Computed values

[r²SCAN] hexagonal YCu2Ga intermetallic [#194]: average Bader charge of Y = 1.68 e, average Bader charge of Cu = -0.70 e, average Bader charge of Ga = -0.28 e
[r²SCAN] orthorhombic MoCoB (molybdenum cobalt boride) [#62]: average Bader charge of Mo = 0.91 e, average Bader charge of Co = -0.16 e, average Bader charge of B = -0.76 e
[r2SCAN+U] monoclinic CaCoO12P4 [#15]: average Bader charge of Ca = 1.68 e, average Bader charge of Co = 1.53 e, average Bader charge of P = 3.88 e, average Bader charge of O = -1.56 e
[r²SCAN] orthorhombic CoRhPd intermetallic [#63]: average Bader charge of Co = 0.35 e, average Bader charge of Rh = -0.21 e, average Bader charge of Pd = -0.14 e
[r²SCAN] monoclinic BaCr4S7 (barium chromium sulfide) [#14]: average Bader charge of Ba = 1.57 e, average Bader charge of Cr = 1.39 e, average Bader charge of S = -1.02 e
[r²SCAN] orthorhombic Ca3Au2Zn9 intermetallic [#71]: average Bader charge of Ca = 1.38 e, average Bader charge of Au = -1.06 e, average Bader charge of Zn = -0.22 e
[r²SCAN] Sc2PtAl [P4/mmm]: average Bader charge of Sc = 1.51 e, average Bader charge of Pt = -2.05 e, average Bader charge of Al = -0.98 e
[r²SCAN] tetragonal Sr5Au2O8 (strontium gold oxide) [#139]: average Bader charge of Sr = 1.59 e, average Bader charge of Au = 0.96 e, average Bader charge of O = -1.23 e
[r²SCAN] cubic HfRuIrZn intermetallic [#216]: average Bader charge of Hf = 1.72 e, average Bader charge of Ru = -0.71 e, average Bader charge of Ir = -1.40 e, average Bader charge of Zn = 0.38 e
[r²SCAN] hexagonal AlC2Hf4O [#187]: average Bader charge of Hf = 1.71 e, average Bader charge of Al = -0.86 e, average Bader charge of C = -2.26 e, average Bader charge of O = -1.47 e
[r²SCAN] tetragonal I3NaO8 [#81]: average Bader charge of Na = 0.91 e, average Bader charge of I = 2.72 e, average Bader charge of O = -1.13 e
[r2SCAN+rVV10] CsLuP2Se7 [C2]: average Bader charge of Cs = 0.84 e, average Bader charge of Lu = 1.90 e, average Bader charge of P = 0.53 e, average Bader charge of Se = -0.54 e